Computed values

Ga₂ZnGeN₄ in I4̄2m
functional: DFT-r2SCAN
computed Kane energy of the transition across the least direct gap: 3.42 eV

V₂TiO₄ in P1̄
functional: r2SCAN+U
computed Kane energy of the transition across the least direct gap: 0.02 eV
computed height of the onset of absorption above the band gap: 0.13 eV
birefringence at 589 nm: 1.821
refractive index at 589 nm: 2.39

ordered Mg₀.₇₅Zn₀.₂₅S in P4̄3m
functional: DFT-r2SCAN
computed Kane energy of the transition across the least direct gap: 9.90 eV

Ni₄MgO₈ in R3̄m, gap: HSE06, wavelength: 496, thickness: 200
functional: r2SCAN+U
computed Kane energy of the transition across the least direct gap: 0.00 eV

ZnCu₂GeTe₂S₂ in Pmn2₁
functional: DFT-r2SCAN
computed Kane energy of the transition across the least direct gap: 1.62 eV

Mg2TeSe in P-4m2
functional: r2SCAN+rVV10
computed Kane energy of the transition across the least direct gap: 2.11 eV

Zr₃O₃N₂ in Cmcm
functional: r2SCAN+rVV10
computed Kane energy of the transition across the least direct gap: 1.70 eV

SbAsTe3 in C2/m
functional: r2SCAN+rVV10
computed Kane energy of the transition across the least direct gap: 1.72 eV

inverse spinel nickel ferrite in Imma
functional: r2SCAN+U
computed Kane energy of the transition across the least direct gap: 0.54 eV
computed height of the onset of absorption above the band gap: 0.71 eV
birefringence at 589 nm: 0.149
refractive index at 589 nm: 2.62
expt.: NiFe2O4 (trevorite, Fd-3m): refractive index = 2.3 (at 589 nm)

lithium indium telluride in I4̄2d
functional: DFT-r2SCAN
computed Kane energy of the transition across the least direct gap: 2.88 eV

ZnMg₂Te₃ in Cc
functional: DFT-r2SCAN
computed Kane energy of the transition across the least direct gap: 12.68 eV

YAlGeO5 in Pbam
functional: DFT-r2SCAN
computed Kane energy of the transition across the least direct gap: 1.51 eV

TiRaO₃ in Amm2
functional: DFT-r2SCAN
computed Kane energy of the transition across the least direct gap: 0.78 eV

inverse trirutile WCr₂O₆ in P4₂/mnm
functional: r2SCAN+U
computed Kane energy of the transition across the least direct gap: 0.00 eV
computed height of the onset of absorption above the band gap: 0.62 eV
birefringence at 589 nm: 0.136
refractive index at 589 nm: 2.86

K2CuSb in Cmcm, gap: HSE06, wavelength: 589, thickness: 500
functional: DFT-r2SCAN
computed Kane energy of the transition across the least direct gap: 0.30 eV

BaSi6ON8 in Imm2, gap: HSE06, wavelength: 589, thickness: 500
functional: DFT-r2SCAN
computed Kane energy of the transition across the least direct gap: 0.19 eV

CdNa₄P₂ in R3̄m
functional: DFT-r2SCAN
computed Kane energy of the transition across the least direct gap: 0.00 eV

delafossite copper gallium oxide in R3̄m
functional: DFT-r2SCAN
computed Kane energy of the transition across the least direct gap: 0.00 eV

SbS₂ in P2₁
functional: r2SCAN+rVV10
computed Kane energy of the transition across the least direct gap: 1.04 eV
computed height of the onset of absorption above the band gap: 0.10 eV

MgAl2GeN4 in Pmn21, gap: HSE06, wavelength: 589, thickness: 500
functional: DFT-r2SCAN
computed Kane energy of the transition across the least direct gap: 4.19 eV

rutile tin dioxide in P4₂/mnm, gap: G0W0, wavelength: 193, thickness: 500
functional: DFT-r2SCAN
computed Kane energy of the transition across the least direct gap: 0.00 eV

Ge₂SeS₂ in Cc, gap: HSE06, wavelength: 589, thickness: 500
functional: r2SCAN+rVV10
computed Kane energy of the transition across the least direct gap: 0.03 eV

In₃AgAs₂S₂ in P4̄m2, gap: HSE06, wavelength: 589, thickness: 500
functional: r2SCAN+rVV10
computed Kane energy of the transition across the least direct gap: 4.38 eV

orthorhombic yttrium tungstate in Pbcn
functional: DFT-r2SCAN
computed Kane energy of the transition across the least direct gap: 0.16 eV

Y2Hf2O5S2 in I4/mmm
functional: DFT-r2SCAN
computed Kane energy of the transition across the least direct gap: 0.00 eV

Cu₃Nd₃Sb₄ in I4̄3d, gap: HSE06, wavelength: 589, thickness: 500
functional: DFT-r2SCAN
remark: 4f levels left out
computed Kane energy of the transition across the least direct gap: 0.21 eV

Mg5Te4S in I-4m2, gap: G0W0, wavelength: 589, thickness: 500
functional: DFT-r2SCAN
computed Kane energy of the transition across the least direct gap: 3.61 eV

Ge₂VO₆ in C2/c
functional: r2SCAN+U
computed Kane energy of the transition across the least direct gap: 0.10 eV
computed height of the onset of absorption above the band gap: 0.09 eV
birefringence at 589 nm: 0.262
refractive index at 589 nm: 2.07

BiYCaSrO₆ in P1̄
functional: DFT-r2SCAN
computed Kane energy of the transition across the least direct gap: 0.07 eV

Zn₃SeS₂ in Cc
functional: r2SCAN+rVV10
computed Kane energy of the transition across the least direct gap: 11.66 eV

W₅Li₇O₁₆ in P1
functional: r2SCAN+U
computed Kane energy of the transition across the least direct gap: 0.05 eV
computed height of the onset of absorption above the band gap: 0.02 eV
birefringence at 589 nm: 0.302
refractive index at 589 nm: 2.47

Mn₅O₈ in C2/m
functional: r2SCAN+U
computed Kane energy of the transition across the least direct gap: 0.22 eV
computed height of the onset of absorption above the band gap: 0.06 eV
birefringence at 589 nm: 0.615
refractive index at 589 nm: 3.17